Computed values

DFT-PBEsol predicts that CaHF (P4/nmm) has a theoretical Eg^dir of 2.437 eV.

rVV10 predicts that TiAsSe4 (P2/m) (cell parameters taken from TiAsS4) has a density of states N(E) averaged over approximately EF ± 0.2 eV of 0.419 states/eV per atom.

rev-vdW-DF2 predicts that MoSeTe (Pm) (-1% biaxial strain in the (001) plane) has a density of states N(E) averaged over approximately EF ± 0.4 eV of 0.325 states/eV per atom, a strain energy per atom of 2.196 meV per atom and a direction-averaged in-plane stress σip (positive for tension) of -1.540 GPa.

DFT-r2SCAN predicts that AgBi3S5 (C2/m) has a distance from sulfur to the closest atom in its first coordination shell of 2.545 Å and a d_max from S to its first coordination shell of 3.028 Å.

SevenNet-l3i5 (machine-learned potential) predicts that Pt4Ag3 (I4/mmm) has a volume of 16.5 Å3/atom.

MACE-MPA-0 (machine-learned potential) gives Fe5Co3PtNi (P4mm) ([110] axis strained uniaxially by -1.5%) (remark: doubtful: it relaxed to a cell whose proportions differ from the given one's by over 8%) a strain energy per atom of 0.864 meV per atom and a uniaxial tensile stress (negative in compression) of -1.457 GPa.

DFT-r2SCAN predicts that Cd4SSe2Te (Pmm2) (under 2 GPa pressure) has a me* of 0.10 m₀.

SevenNet-0 (machine-learned potential) predicts that TiWIr6 (P-6m2) has a volume of 14.7 Å3/atom.

TM gives TiNiCuAl (P-3m1) (on the lattice of HfNiCuAl) a density of states N(E) averaged over approximately EF ± 0.2 eV of 0.560 states/eV per atom.

PBEsol+DMFT gives K2MnGeF6 (R-3) (-2% biaxial strain in the (0001) plane) a maximum long-time d-shell magnetic moment in the paramagnetic phase of 4.904 μ_B and a largest unscreened (instantaneous) d-shell local moment of 4.914 μ_B.

DFT-PBEsol predicts that Sc2GeO4 (R-3m) (under 4.5 GPa pressure) has a me* of 0.58 m₀.

DFT-HSE06 gives TiFeN (P4/nmm) a theoretical band gap Eg of 0.00 eV.

DFT-r2SCAN gives Ga4Al2N5Sb (Cm) a calculated density of 5.337 g/cm³, an average distance from each atom to its closest neighbor of 1.970 Å, a lattice parameter a of 12.15 Å, a b of 3.193 Å, a c-axis lattice parameter of 8.555 Å and a conventional unit-cell parameter β of 100.2 degrees.

DFT-HSE06 gives W2SnSe4Te2 (P3m1) (remark: doubtful: it includes the strain energy of another functional's geometry) a ΔHf of -0.32 eV per atom.

DFT-r2SCAN gives Mg2NiS4 (Imma) a volume of 18.9 Å3/atom.

DFT-PBEsol predicts that LiYNiSn (F-43m) has a volume of 16.9 Å3/atom.

DFT (LDA) predicts that Y3Ni2Ag3 (P-62m) (remark: doubtful: the average over energy may be far from the value at the Fermi level itself, and can even change the other way) has a density of states N(E) averaged over approximately EF ± 0.2 eV of 0.716 states/eV per atom.

DFT-PBEsol predicts that V4MoSi3 (I4/mcm) has a volume of 13.1 Å3/atom.

LDA (VWN)+SOC gives PbHgTe2 (C2/m) (-2.4% biaxial strain in the (010) plane) a density of states N(E) averaged over approximately EF ± 0.4 eV of 0.391 states/eV per atom.

MACE-MPA-0 (machine-learned potential) predicts that FePtNi4 (C2/m) has a ΔHf of -0.11 eV per atom.

DFT (LDA) gives In4AlN3As2 (Cm) a density of states N(E) averaged over approximately EF ± 0.2 eV of 0.083 states/eV per atom.

DFT (LDA) gives Ba2Sc2O5 (Pbam) (under 6 GPa pressure) a theoretical Eg^dir of 2.898 eV.

DD-r2SCANH predicts that BaPb2Te3 (P-3m1) ((0001) in-plane biaxial strain of -0.5%) has a theoretical band gap Eg of 1.86 eV.

DFT-HSE06 predicts that NbCr3Al2C2 (P3m1) ((0001) in-plane biaxial strain of -1%) has a strain energy per atom of 3.215 meV per atom and a direction-averaged in-plane stress σip (positive for tension) of -4.194 GPa.